Relaxed structures from a DFT study of these cases:
- a 2-atom Sb cluster on hydroxylated monoclinic HfO2(-111), with 2.3 terminal OH and 2.3 bridging OH per nm²
- a single Sb adatom on hydroxylated monoclinic HfO2(-111), with 2.3 terminal OH and 2.3 bridging OH per nm²
- a 3-atom Sb cluster on hydroxylated monoclinic HfO2(-111), with 2.3 terminal OH and 2.3 bridging OH per nm²
- a 4-atom Sb cluster on hydroxylated monoclinic HfO2(-111), with 2.3 terminal OH and 2.3 bridging OH per nm²
- a 5-atom Sb cluster on hydroxylated monoclinic HfO2(-111), with 2.3 terminal OH and 2.3 bridging OH per nm²
- a 6-atom Sb cluster on hydroxylated monoclinic HfO2(-111), with 2.3 terminal OH and 2.3 bridging OH per nm²

They can include metastable forms and reference structures, such as a clean host or a free molecule. Learned potentials proposed many of the starting structures, and made any amorphous part.

A slab (H12Hf36O78Sb4), relaxed in r2SCAN+rVV10 with the first 45 atoms held:
130
Lattice="11.8704 0 0 -4.9449 11.0328 0 0 0 29.8" pbc="T T F"
H 5.752 0.768 2.002
H 0.146 4.445 2.002
H 6.412 8.123 2.002
O 6.536 0.736 2.554
O 0.931 4.414 2.554
O 7.197 8.091 2.554
H 7.313 2.318 2.788
H 1.708 5.995 2.788
H -3.897 9.673 2.788
O 7.826 3.063 3.194
O 2.221 6.74 3.194
O -3.384 10.418 3.194
O 10.59 0.437 3.717
O 4.985 4.115 3.717
O -0.62 7.792 3.717
O 4.18 0.523 3.891
O -1.425 4.201 3.891
O 4.84 7.878 3.891
O 1.743 1.993 4.308
Hf 9.5 2.306 4.263
O 8.008 5.67 4.308
Hf 3.895 5.984 4.263
O 2.403 9.348 4.308
Hf -1.71 9.662 4.263
Hf 6.26 0.164 4.484
O 8.253 0.694 4.527
Hf 3.756 2.563 4.467
Hf 0.655 3.842 4.484
O 2.648 4.372 4.527
Hf -1.849 6.241 4.467
Hf 6.92 7.519 4.484
O -2.957 8.05 4.527
Hf 4.416 9.918 4.467
Hf 0.508 0.409 4.787
Hf 6.773 4.087 4.787
Hf 1.168 7.764 4.787
O 5.818 2.115 5.187
O 0.212 5.793 5.187
O 6.478 9.47 5.187
O -0.556 2.245 5.378
O 5.71 5.923 5.378
O 0.105 9.6 5.378
O 8.502 3.201 5.728
O 2.897 6.879 5.728
O -2.708 10.556 5.728
O 3.707 2.77 6.431
O -1.908 6.445 6.446
O 4.361 10.12 6.432
O 6.617 0.157 6.785
O 1.001 3.844 6.796
O 7.279 7.498 6.796
O 0.2 0.292 6.947
O 6.467 3.974 6.936
O 0.864 7.645 6.947
Hf 5.498 1.982 7.294
Hf -0.137 5.67 7.324
Hf 6.158 9.331 7.295
Hf 5.99 5.957 7.533
Hf 0.392 9.635 7.543
O 4.225 0.413 7.602
Hf -0.273 2.287 7.58
O -1.387 4.087 7.619
O 4.878 7.767 7.616
O 9.627 1.685 7.686
O 4.001 5.363 7.657
Hf 2.903 7.174 7.745
O -1.577 9.026 7.677
Hf -2.694 10.839 7.739
Hf 8.522 3.493 7.759
Hf 8.362 0.117 7.981
Hf 2.752 3.791 7.969
Hf -2.826 7.454 8.022
O 1.78 1.803 8.305
O 2.434 9.154 8.336
O 8.016 5.468 8.354
O 7.245 1.967 8.513
O -3.965 9.292 8.508
O 1.61 5.624 8.553
O 4.545 3.01 8.835
O 5.199 10.356 8.829
O -1.071 6.635 8.914
O -0.269 2.544 9.618
O 5.935 6.171 9.57
O 0.391 9.913 9.564
O 3.18 7.196 9.9
O -2.399 10.89 9.884
O 8.834 3.569 9.981
O 2.417 3.658 10.072
O -3.194 7.31 10.122
O 3.071 11.003 10.075
Hf 1.482 1.655 10.44
Hf 7.676 5.36 10.478
Hf 2.12 9.05 10.488
O 5.607 1.401 10.712
Hf 1.938 5.608 10.74
O 6.236 8.72 10.688
Hf 7.601 1.931 10.803
Hf 4.489 3.205 10.794
Hf -3.637 9.289 10.778
Hf 5.146 10.55 10.792
O 0.233 0.069 10.945
O 0.896 7.45 10.935
O 6.485 3.772 11.009
O -0.051 5.075 10.957
Hf -1.135 6.936 10.968
Hf 4.968 7.16 11.021
Hf -0.599 10.849 11.023
Hf -1.265 3.424 11.216
O -1.575 8.977 11.344
O 9.665 1.513 11.351
O 3.989 5.25 11.415
O 3.281 1.659 11.546
O 3.906 9.005 11.565
O 9.37 5.369 11.728
O 0.566 2.582 12.043
O 6.617 6.407 12.08
O 1.068 10.069 12.082
H 7.115 7.17 12.476
H 1.584 10.799 12.511
H 1.075 3.214 12.57
O 7.309 1.363 12.724
O 7.909 8.716 12.702
O 1.88 5.024 12.859
H 2.819 4.972 13.093
H 8.072 1.355 13.311
H -3.249 8.746 13.349
Sb 9.035 5.629 13.963
Sb -0.706 7.409 14.081
Sb -1.378 3.318 14.345
Sb 0.745 5.139 14.744

A slab (H12Hf36O78Sb4), relaxed in r2SCAN+rVV10 with the first 45 atoms held:
130
Lattice="11.8704 0 0 -4.9449 11.0328 0 0 0 29.8" pbc="T T F"
H 5.752 0.768 2.002
H 0.146 4.445 2.002
H 6.412 8.123 2.002
O 6.536 0.736 2.554
O 0.931 4.414 2.554
O 7.197 8.091 2.554
H 7.313 2.318 2.788
H 1.708 5.995 2.788
H -3.897 9.673 2.788
O 7.826 3.063 3.194
O 2.221 6.74 3.194
O -3.384 10.418 3.194
O 10.59 0.437 3.717
O 4.985 4.115 3.717
O -0.62 7.792 3.717
O 4.18 0.523 3.891
O -1.425 4.201 3.891
O 4.84 7.878 3.891
O 1.743 1.993 4.308
Hf 9.5 2.306 4.263
O 8.008 5.67 4.308
Hf 3.895 5.984 4.263
O 2.403 9.348 4.308
Hf -1.71 9.662 4.263
Hf 6.26 0.164 4.484
O 8.253 0.694 4.527
Hf 3.756 2.563 4.467
Hf 0.655 3.842 4.484
O 2.648 4.372 4.527
Hf -1.849 6.241 4.467
Hf 6.92 7.519 4.484
O -2.957 8.05 4.527
Hf 4.416 9.918 4.467
Hf 0.508 0.409 4.787
Hf 6.773 4.087 4.787
Hf 1.168 7.764 4.787
O 5.818 2.115 5.187
O 0.212 5.793 5.187
O 6.478 9.47 5.187
O -0.556 2.245 5.378
O 5.71 5.923 5.378
O 0.105 9.6 5.378
O 8.502 3.201 5.728
O 2.897 6.879 5.728
O -2.708 10.556 5.728
O 3.7 2.768 6.436
O -1.907 6.443 6.436
O 4.36 10.124 6.439
O 6.616 0.148 6.789
O 1.007 3.824 6.784
O 7.271 7.505 6.787
O 0.204 0.296 6.942
O 6.469 3.974 6.941
O 0.863 7.652 6.941
Hf 5.492 1.979 7.298
Hf -0.116 5.656 7.297
Hf 6.146 9.337 7.304
Hf -0.269 2.278 7.547
Hf 5.995 5.957 7.548
Hf 0.39 9.634 7.544
O 4.222 0.413 7.616
O -1.383 4.09 7.622
O 4.882 7.767 7.623
O 9.626 1.682 7.68
O 4.02 5.359 7.674
O -1.587 9.038 7.673
Hf 8.511 3.492 7.752
Hf 2.906 7.167 7.754
Hf -2.698 10.847 7.753
Hf 8.364 0.114 7.999
Hf 2.755 3.793 7.986
Hf -2.852 7.471 7.987
O 1.773 1.797 8.351
O 8.033 5.476 8.351
O 2.429 9.15 8.352
O 7.235 1.949 8.51
O 1.627 5.623 8.505
O -3.978 9.303 8.512
O 4.547 3.008 8.848
O -1.059 6.685 8.846
O 5.207 10.355 8.863
O -0.273 2.537 9.578
O 5.984 6.211 9.585
O 0.375 9.891 9.575
O 8.798 3.531 9.92
O 3.192 7.187 9.918
O -2.406 10.882 9.92
O 2.424 3.653 10.091
O -3.185 7.331 10.089
O 3.079 11.01 10.099
Hf 1.47 1.682 10.505
Hf 7.732 5.358 10.509
Hf 2.114 9.03 10.5
O 5.59 1.39 10.737
O -0.012 5.066 10.735
Hf 7.584 1.928 10.81
Hf 4.49 3.208 10.815
Hf 1.979 5.602 10.808
Hf -1.117 6.887 10.811
O 6.253 8.744 10.776
Hf -3.623 9.282 10.804
Hf 5.143 10.559 10.845
O 0.243 0.095 10.994
Hf -1.266 3.473 11.031
O 6.5 3.77 11.004
O 0.893 7.443 11.006
Hf -0.603 10.824 11.04
Hf 4.997 7.138 11.05
O 9.66 1.58 11.39
O 4.054 5.242 11.415
O -1.548 8.922 11.398
O 3.894 8.999 11.544
O 3.258 1.659 11.582
O -2.344 5.339 11.577
O 0.407 2.706 12.106
O 6.688 6.377 12.103
O 1.07 10.063 12.1
H 0.922 3.45 12.512
H 7.205 7.116 12.511
H 1.589 10.807 12.504
O 7.298 1.342 12.734
O 1.69 5.019 12.736
O -3.872 8.701 12.743
H 8.068 1.298 13.312
H 2.473 4.991 13.292
H -3.068 8.654 13.268
Sb 10.905 0.259 14.214
Sb 4.891 8.689 14.55
Sb 3.769 10.836 15.971
Sb 6.351 9.862 16.626

A slab (H12Hf36O78Sb4), relaxed in r2SCAN+rVV10 with the first 45 atoms held:
130
Lattice="11.8704 0 0 -4.9449 11.0328 0 0 0 29.8" pbc="T T F"
H 5.752 0.768 2.002
H 0.146 4.445 2.002
H 6.412 8.123 2.002
O 6.536 0.736 2.554
O 0.931 4.414 2.554
O 7.197 8.091 2.554
H 7.313 2.318 2.788
H 1.708 5.995 2.788
H -3.897 9.673 2.788
O 7.826 3.063 3.194
O 2.221 6.74 3.194
O -3.384 10.418 3.194
O 10.59 0.437 3.717
O 4.985 4.115 3.717
O -0.62 7.792 3.717
O 4.18 0.523 3.891
O -1.425 4.201 3.891
O 4.84 7.878 3.891
O 1.743 1.993 4.308
Hf 9.5 2.306 4.263
O 8.008 5.67 4.308
Hf 3.895 5.984 4.263
O 2.403 9.348 4.308
Hf -1.71 9.662 4.263
Hf 6.26 0.164 4.484
O 8.253 0.694 4.527
Hf 3.756 2.563 4.467
Hf 0.655 3.842 4.484
O 2.648 4.372 4.527
Hf -1.849 6.241 4.467
Hf 6.92 7.519 4.484
O -2.957 8.05 4.527
Hf 4.416 9.918 4.467
Hf 0.508 0.409 4.787
Hf 6.773 4.087 4.787
Hf 1.168 7.764 4.787
O 5.818 2.115 5.187
O 0.212 5.793 5.187
O 6.478 9.47 5.187
O -0.556 2.245 5.378
O 5.71 5.923 5.378
O 0.105 9.6 5.378
O 8.502 3.201 5.728
O 2.897 6.879 5.728
O -2.708 10.556 5.728
O 3.702 2.768 6.432
O -1.903 6.448 6.44
O 4.358 10.121 6.431
O 6.614 0.146 6.782
O 1.006 3.842 6.798
O 7.278 7.498 6.796
O 0.203 0.301 6.942
O 6.469 3.977 6.938
O 0.867 7.649 6.944
Hf 5.496 1.974 7.292
Hf -0.127 5.662 7.309
Hf 6.155 9.334 7.295
Hf 5.996 5.953 7.545
Hf 0.393 9.631 7.546
O 4.227 0.412 7.611
Hf -0.273 2.286 7.57
O -1.387 4.092 7.612
O 4.884 7.768 7.61
O 9.626 1.682 7.683
O 4.009 5.361 7.671
Hf 2.911 7.18 7.745
O -1.579 9.03 7.682
Hf -2.697 10.848 7.743
Hf 8.513 3.492 7.758
Hf 8.36 0.119 7.981
Hf 2.757 3.791 7.976
Hf -2.839 7.467 8.005
O 1.776 1.8 8.328
O 2.431 9.15 8.35
O 8.029 5.468 8.361
O 7.236 1.95 8.5
O 1.625 5.633 8.544
O -3.968 9.308 8.496
O 4.551 3.005 8.841
O 5.2 10.357 8.835
O -1.054 6.655 8.885
O -0.266 2.572 9.598
O 5.955 6.187 9.578
O 0.386 9.897 9.574
O 8.805 3.508 9.94
O 3.208 7.204 9.908
O -2.399 10.887 9.902
O 2.433 3.664 10.081
O -3.194 7.345 10.092
O 3.078 11.008 10.079
Hf 1.472 1.668 10.467
Hf 7.723 5.352 10.5
Hf 2.132 9.046 10.506
O 5.601 1.396 10.729
Hf 1.983 5.62 10.738
O 6.243 8.733 10.7
Hf 7.601 1.922 10.811
Hf 4.501 3.204 10.802
Hf -3.629 9.29 10.786
Hf 5.149 10.564 10.799
O 0.234 0.086 10.942
O 0.022 5.073 10.896
Hf -1.124 6.902 10.885
O 6.5 3.771 11.016
Hf 5.006 7.156 11.037
O 0.923 7.452 10.992
Hf -0.599 10.838 11.028
Hf -1.279 3.483 11.134
O 9.671 1.536 11.378
O 4.008 5.251 11.443
O -1.565 8.955 11.381
O -2.361 5.349 11.495
O 3.271 1.666 11.558
O 3.92 9.013 11.575
O 0.492 2.605 12.073
O 6.676 6.396 12.101
O 1.072 10.068 12.094
H 1.026 3.266 12.54
H 7.182 7.162 12.485
H 1.586 10.809 12.511
O 7.307 1.333 12.733
O 7.886 8.755 12.713
O 1.828 5.057 12.859
H 2.744 4.997 13.168
H 8.077 1.302 13.309
H -3.249 8.722 13.332
Sb -0.84 7.605 14.156
Sb 10.182 3.489 14.326
Sb 0.49 5.232 14.618
Sb 9.124 5.889 15.164

A slab (H12Hf36O78Sb4), relaxed in r2SCAN+rVV10 with the first 45 atoms held:
130
Lattice="11.8704 0 0 -4.9449 11.0328 0 0 0 29.8" pbc="T T F"
H 5.752 0.768 2.002
H 0.146 4.445 2.002
H 6.412 8.123 2.002
O 6.536 0.736 2.554
O 0.931 4.414 2.554
O 7.197 8.091 2.554
H 7.313 2.318 2.788
H 1.708 5.995 2.788
H -3.897 9.673 2.788
O 7.826 3.063 3.194
O 2.221 6.74 3.194
O -3.384 10.418 3.194
O 10.59 0.437 3.717
O 4.985 4.115 3.717
O -0.62 7.792 3.717
O 4.18 0.523 3.891
O -1.425 4.201 3.891
O 4.84 7.878 3.891
O 1.743 1.993 4.308
Hf 9.5 2.306 4.263
O 8.008 5.67 4.308
Hf 3.895 5.984 4.263
O 2.403 9.348 4.308
Hf -1.71 9.662 4.263
Hf 6.26 0.164 4.484
O 8.253 0.694 4.527
Hf 3.756 2.563 4.467
Hf 0.655 3.842 4.484
O 2.648 4.372 4.527
Hf -1.849 6.241 4.467
Hf 6.92 7.519 4.484
O -2.957 8.05 4.527
Hf 4.416 9.918 4.467
Hf 0.508 0.409 4.787
Hf 6.773 4.087 4.787
Hf 1.168 7.764 4.787
O 5.818 2.115 5.187
O 0.212 5.793 5.187
O 6.478 9.47 5.187
O -0.556 2.245 5.378
O 5.71 5.923 5.378
O 0.105 9.6 5.378
O 8.502 3.201 5.728
O 2.897 6.879 5.728
O -2.708 10.556 5.728
O 3.71 2.766 6.433
O -1.907 6.443 6.431
O 4.357 10.135 6.439
O 6.628 0.16 6.804
O 1.004 3.827 6.794
O 7.269 7.507 6.786
O 0.199 0.306 6.947
O 6.473 3.97 6.944
O 0.865 7.652 6.938
Hf 5.499 1.973 7.292
Hf -0.116 5.656 7.293
Hf 6.139 9.347 7.316
Hf 5.997 5.96 7.542
Hf 0.397 9.637 7.539
O 4.228 0.414 7.599
Hf -0.279 2.284 7.595
O -1.386 4.094 7.609
O 4.878 7.764 7.6
O 9.617 1.687 7.707
Hf 8.52 3.508 7.749
O 4.02 5.349 7.674
Hf 2.909 7.166 7.747
O -1.578 9.038 7.67
Hf -2.7 10.846 7.738
Hf 8.388 0.095 8.021
Hf 2.756 3.791 7.972
Hf -2.853 7.483 7.974
O 1.781 1.795 8.329
O 8.027 5.483 8.343
O 2.428 9.139 8.349
O 1.623 5.622 8.512
O -3.973 9.315 8.492
O 7.241 1.957 8.555
O -1.054 6.681 8.843
O 4.557 2.977 8.851
O 5.189 10.329 8.882
O -0.261 2.566 9.625
O 5.974 6.229 9.572
O 0.389 9.915 9.57
O 8.811 3.58 9.934
O 3.197 7.175 9.898
O -2.385 10.875 9.897
O 2.436 3.658 10.064
O -3.189 7.366 10.057
O 3.051 10.988 10.131
Hf 1.48 1.664 10.448
Hf 7.719 5.392 10.498
Hf 2.134 9.008 10.489
Hf 7.622 1.956 10.723
Hf 4.49 3.217 10.804
O -0.018 5.063 10.805
Hf 1.981 5.593 10.775
Hf -1.113 6.911 10.8
O 6.254 8.745 10.777
Hf -3.631 9.288 10.799
O 0.257 0.104 10.947
O 5.622 1.403 10.861
Hf 5.137 10.569 10.93
O 6.509 3.779 10.996
Hf 4.997 7.152 11.05
O 0.908 7.431 10.996
Hf -0.605 10.817 11.028
Hf -1.321 3.524 11.16
O 9.619 1.576 11.276
O 4.046 5.241 11.411
O -1.537 8.936 11.396
O -2.369 5.426 11.525
O 3.269 1.656 11.552
O 3.882 8.951 11.559
O 0.582 2.689 12.12
O 6.673 6.39 12.104
O 1.06 10 12.112
H 1.09 3.551 12.413
H 7.189 7.129 12.52
H 1.632 10.652 12.547
O 1.715 4.883 12.702
O -3.866 8.698 12.728
O 7.345 1.493 12.833
H 6.438 1.702 13.083
H 2.509 4.827 13.242
H -3.078 8.648 13.276
Sb 5.563 10.641 14.065
Sb 0.263 1.857 14.227
Sb 10.049 3.724 14.277
Sb 8.498 1.442 14.71

A slab (H12Hf36O78Sb4), relaxed in r2SCAN+rVV10 with the first 45 atoms held:
130
Lattice="11.8704 0 0 -4.9449 11.0328 0 0 0 29.8" pbc="T T F"
H 5.752 0.768 2.002
H 0.146 4.445 2.002
H 6.412 8.123 2.002
O 6.536 0.736 2.554
O 0.931 4.414 2.554
O 7.197 8.091 2.554
H 7.313 2.318 2.788
H 1.708 5.995 2.788
H -3.897 9.673 2.788
O 7.826 3.063 3.194
O 2.221 6.74 3.194
O -3.384 10.418 3.194
O 10.59 0.437 3.717
O 4.985 4.115 3.717
O -0.62 7.792 3.717
O 4.18 0.523 3.891
O -1.425 4.201 3.891
O 4.84 7.878 3.891
O 1.743 1.993 4.308
Hf 9.5 2.306 4.263
O 8.008 5.67 4.308
Hf 3.895 5.984 4.263
O 2.403 9.348 4.308
Hf -1.71 9.662 4.263
Hf 6.26 0.164 4.484
O 8.253 0.694 4.527
Hf 3.756 2.563 4.467
Hf 0.655 3.842 4.484
O 2.648 4.372 4.527
Hf -1.849 6.241 4.467
Hf 6.92 7.519 4.484
O -2.957 8.05 4.527
Hf 4.416 9.918 4.467
Hf 0.508 0.409 4.787
Hf 6.773 4.087 4.787
Hf 1.168 7.764 4.787
O 5.818 2.115 5.187
O 0.212 5.793 5.187
O 6.478 9.47 5.187
O -0.556 2.245 5.378
O 5.71 5.923 5.378
O 0.105 9.6 5.378
O 8.502 3.201 5.728
O 2.897 6.879 5.728
O -2.708 10.556 5.728
O 3.7 2.77 6.434
O -1.906 6.445 6.435
O 4.361 10.124 6.435
O 6.613 0.148 6.788
O 1.007 3.825 6.786
O 7.272 7.506 6.79
O 0.206 0.297 6.941
O 6.47 3.979 6.941
O 0.864 7.652 6.94
Hf 5.492 1.981 7.296
Hf -0.113 5.656 7.296
Hf 6.15 9.335 7.298
Hf -0.269 2.277 7.547
Hf 0.39 9.633 7.542
O 4.223 0.414 7.612
O -1.379 4.091 7.619
Hf 5.994 5.958 7.559
O 4.885 7.769 7.617
O 9.625 1.682 7.678
O 4.021 5.358 7.682
O -1.589 9.038 7.677
Hf 8.512 3.496 7.751
Hf 2.91 7.169 7.755
Hf -2.698 10.851 7.752
Hf 8.362 0.118 7.987
Hf 2.754 3.792 7.986
Hf -2.851 7.471 7.986
O 1.77 1.795 8.355
O 8.033 5.476 8.354
O 2.428 9.148 8.352
O 7.237 1.955 8.501
O 1.632 5.625 8.504
O -3.976 9.305 8.513
O 4.546 3.004 8.847
O -1.056 6.684 8.846
O 5.213 10.358 8.854
O -0.277 2.533 9.579
O 5.985 6.227 9.595
O 0.376 9.896 9.57
O 8.804 3.528 9.92
O 3.2 7.191 9.929
O -2.408 10.882 9.922
O 2.423 3.655 10.087
O -3.177 7.337 10.087
O 3.079 11.024 10.078
Hf 1.469 1.684 10.513
Hf 7.735 5.36 10.507
Hf 2.119 9.035 10.495
O 5.593 1.392 10.741
O -0.009 5.068 10.736
Hf 7.587 1.931 10.802
Hf 4.492 3.211 10.811
Hf 1.986 5.602 10.806
Hf -1.11 6.887 10.809
O 6.259 8.752 10.796
Hf -3.618 9.284 10.802
Hf 5.148 10.579 10.822
O 0.248 0.094 11.008
Hf -1.261 3.471 11.037
O 6.505 3.771 10.995
O 0.901 7.446 11.003
Hf -0.601 10.826 11.035
Hf 5 7.151 11.082
O 9.66 1.576 11.403
O 4.059 5.234 11.407
O -1.542 8.926 11.401
O 3.902 9.031 11.517
O 3.262 1.662 11.578
O -2.337 5.34 11.572
O 0.413 2.71 12.104
O 6.716 6.367 12.099
O 1.076 10.07 12.099
H 0.927 3.46 12.505
H 7.227 7.097 12.523
H 1.593 10.832 12.477
O 7.306 1.335 12.729
O 1.694 5.012 12.734
O -3.844 8.704 12.756
H -3.019 8.656 13.248
H 8.101 1.251 13.264
H 2.482 4.963 13.282
Sb 5.604 9.761 14.28
Sb 4.223 7.302 14.527
Sb 2.937 9.687 15.28
Sb 5.098 8.694 16.829

A slab (H12Hf36O78Sb4), relaxed in r2SCAN+rVV10 with the first 45 atoms held:
130
Lattice="11.8704 0 0 -4.9449 11.0328 0 0 0 29.8" pbc="T T F"
H 5.752 0.768 2.002
H 0.146 4.445 2.002
H 6.412 8.123 2.002
O 6.536 0.736 2.554
O 0.931 4.414 2.554
O 7.197 8.091 2.554
H 7.313 2.318 2.788
H 1.708 5.995 2.788
H -3.897 9.673 2.788
O 7.826 3.063 3.194
O 2.221 6.74 3.194
O -3.384 10.418 3.194
O 10.59 0.437 3.717
O 4.985 4.115 3.717
O -0.62 7.792 3.717
O 4.18 0.523 3.891
O -1.425 4.201 3.891
O 4.84 7.878 3.891
O 1.743 1.993 4.308
Hf 9.5 2.306 4.263
O 8.008 5.67 4.308
Hf 3.895 5.984 4.263
O 2.403 9.348 4.308
Hf -1.71 9.662 4.263
Hf 6.26 0.164 4.484
O 8.253 0.694 4.527
Hf 3.756 2.563 4.467
Hf 0.655 3.842 4.484
O 2.648 4.372 4.527
Hf -1.849 6.241 4.467
Hf 6.92 7.519 4.484
O -2.957 8.05 4.527
Hf 4.416 9.918 4.467
Hf 0.508 0.409 4.787
Hf 6.773 4.087 4.787
Hf 1.168 7.764 4.787
O 5.818 2.115 5.187
O 0.212 5.793 5.187
O 6.478 9.47 5.187
O -0.556 2.245 5.378
O 5.71 5.923 5.378
O 0.105 9.6 5.378
O 8.502 3.201 5.728
O 2.897 6.879 5.728
O -2.708 10.556 5.728
O 3.698 2.767 6.434
O -1.905 6.448 6.438
O 4.36 10.123 6.434
O 6.613 0.146 6.785
O 1.006 3.828 6.789
O 7.276 7.503 6.791
O 0.206 0.299 6.939
O 6.471 3.977 6.939
O 0.867 7.654 6.942
Hf 5.49 1.977 7.295
Hf -0.119 5.658 7.303
Hf 6.153 9.332 7.297
Hf -0.268 2.278 7.548
Hf 5.997 5.955 7.544
Hf 0.393 9.631 7.546
O 4.225 0.413 7.62
O -1.382 4.091 7.62
O 4.884 7.77 7.615
O 9.626 1.681 7.675
O 4.018 5.36 7.674
O -1.583 9.037 7.68
Hf 8.511 3.493 7.753
Hf 2.906 7.173 7.752
Hf -2.7 10.85 7.751
Hf 8.361 0.118 7.985
Hf 2.754 3.797 7.985
Hf -2.844 7.473 7.997
O 1.768 1.796 8.352
O 8.033 5.47 8.357
O 2.432 9.15 8.355
O 7.235 1.948 8.5
O 1.63 5.629 8.51
O -3.972 9.308 8.504
O 4.549 3.008 8.845
O 5.21 10.363 8.847
O -1.055 6.677 8.865
O -0.28 2.54 9.582
O 5.98 6.217 9.573
O 0.388 9.895 9.577
O 8.801 3.509 9.92
O 3.199 7.204 9.923
O -2.409 10.884 9.921
O 2.425 3.659 10.084
O -3.183 7.34 10.094
O 3.088 11.015 10.087
Hf 1.471 1.681 10.508
Hf 7.723 5.355 10.502
Hf 2.133 9.037 10.508
O 5.597 1.393 10.734
O 6.252 8.749 10.736
Hf 7.591 1.925 10.807
Hf 4.494 3.213 10.808
O -0.009 5.07 10.779
Hf 1.987 5.603 10.806
Hf -1.117 6.885 10.844
Hf -3.622 9.283 10.81
Hf 5.155 10.566 10.812
O 0.24 0.096 10.999
Hf -1.262 3.462 11.049
O 6.505 3.769 11.005
Hf 5.006 7.149 11.038
O 0.909 7.452 11.003
Hf -0.6 10.832 11.028
O 9.664 1.567 11.417
O 4.062 5.247 11.399
O -1.547 8.937 11.391
O -2.367 5.329 11.541
O 3.265 1.667 11.571
O 3.921 9.02 11.578
O 0.433 2.698 12.097
O 6.68 6.39 12.098
O 1.072 10.068 12.104
H 0.955 3.44 12.5
H 7.197 7.138 12.5
H 1.588 10.818 12.506
O 7.298 1.334 12.733
O 1.744 4.999 12.74
O 7.954 8.699 12.733
H 8.081 1.302 13.29
H 2.552 4.949 13.259
H -3.158 8.65 13.325
Sb -0.378 7.723 14.257
Sb -1.208 5.024 14.49
Sb -2.575 7.013 15.93
Sb 0.067 6.266 16.65

A slab (H12Hf36O78Sb4), relaxed in PBEsol with the first 45 atoms held:
130
Lattice="11.8704 0 0 -4.9449 11.0328 0 0 0 29.8" pbc="T T F"
H 5.752 0.768 2.002
H 0.146 4.445 2.002
H 6.412 8.123 2.002
O 6.536 0.736 2.554
O 0.931 4.414 2.554
O 7.197 8.091 2.554
H 7.313 2.318 2.788
H 1.708 5.995 2.788
H -3.897 9.673 2.788
O 7.826 3.063 3.194
O 2.221 6.74 3.194
O -3.384 10.418 3.194
O 10.59 0.437 3.717
O 4.985 4.115 3.717
O -0.62 7.792 3.717
O 4.18 0.523 3.891
O -1.425 4.201 3.891
O 4.84 7.878 3.891
O 1.743 1.993 4.308
Hf 9.5 2.306 4.263
O 8.008 5.67 4.308
Hf 3.895 5.984 4.263
O 2.403 9.348 4.308
Hf -1.71 9.662 4.263
Hf 6.26 0.164 4.484
O 8.253 0.694 4.527
Hf 3.756 2.563 4.467
Hf 0.655 3.842 4.484
O 2.648 4.372 4.527
Hf -1.849 6.241 4.467
Hf 6.92 7.519 4.484
O -2.957 8.05 4.527
Hf 4.416 9.918 4.467
Hf 0.508 0.409 4.787
Hf 6.773 4.087 4.787
Hf 1.168 7.764 4.787
O 5.818 2.115 5.187
O 0.212 5.793 5.187
O 6.478 9.47 5.187
O -0.556 2.245 5.378
O 5.71 5.923 5.378
O 0.105 9.6 5.378
O 8.502 3.201 5.728
O 2.897 6.879 5.728
O -2.708 10.556 5.728
O 3.704 2.774 6.431
O -1.903 6.451 6.439
O 4.361 10.127 6.431
O 6.615 0.151 6.782
O 1.005 3.844 6.799
O 7.278 7.503 6.796
O 0.207 0.302 6.941
O 6.473 3.978 6.936
O 0.871 7.651 6.94
Hf 5.494 1.972 7.285
Hf -0.128 5.66 7.302
Hf 6.155 9.332 7.288
Hf 6 5.958 7.542
Hf 0.396 9.636 7.544
O 4.223 0.413 7.599
Hf -0.269 2.29 7.571
O -1.39 4.092 7.607
O 4.881 7.769 7.598
O 9.628 1.687 7.691
O 4.012 5.364 7.677
Hf 2.907 7.182 7.745
O -1.577 9.035 7.687
Hf -2.701 10.848 7.746
Hf 8.509 3.494 7.759
Hf 8.363 0.125 7.983
Hf 2.759 3.796 7.979
Hf -2.836 7.473 8.007
O 1.774 1.8 8.331
O 8.022 5.471 8.364
O 2.425 9.154 8.351
O 7.235 1.951 8.502
O 1.625 5.634 8.54
O -3.97 9.306 8.502
O 4.551 3.001 8.835
O 5.204 10.357 8.832
O -1.054 6.654 8.877
O -0.271 2.569 9.598
O 5.957 6.21 9.572
O 0.385 9.915 9.569
O 8.803 3.515 9.94
O 3.204 7.21 9.908
O -2.404 10.885 9.905
O 2.436 3.668 10.076
O -3.186 7.349 10.087
O 3.085 11.017 10.073
Hf 1.468 1.67 10.472
Hf 7.716 5.36 10.504
Hf 2.128 9.054 10.508
O 5.603 1.407 10.737
Hf 1.987 5.629 10.729
O 6.246 8.748 10.716
Hf 7.603 1.931 10.8
Hf 4.497 3.204 10.793
Hf -3.624 9.292 10.786
Hf 5.146 10.567 10.794
O 0.021 5.084 10.892
Hf -1.127 6.9 10.877
O 0.236 0.087 10.967
O 6.498 3.774 11.018
Hf 5.01 7.161 11.04
O 0.92 7.458 10.997
Hf -0.593 10.842 11.032
Hf -1.278 3.491 11.133
O 9.667 1.547 11.386
O 4.006 5.258 11.444
O -1.56 8.959 11.391
O 3.274 1.67 11.546
O -2.361 5.353 11.498
O 3.921 9.023 11.564
O 0.499 2.634 12.069
O 6.676 6.411 12.087
O 1.083 10.091 12.084
H 7.197 7.218 12.45
H 1.038 3.35 12.485
H 1.614 10.877 12.475
O 7.302 1.268 12.71
O 7.904 8.648 12.692
O 1.829 5.002 12.825
H 2.766 4.952 13.114
H 8.095 1.22 13.271
H -3.195 8.515 13.275
Sb -0.826 7.628 14.131
Sb 10.188 3.491 14.312
Sb 0.477 5.24 14.601
Sb 9.218 5.894 15.259
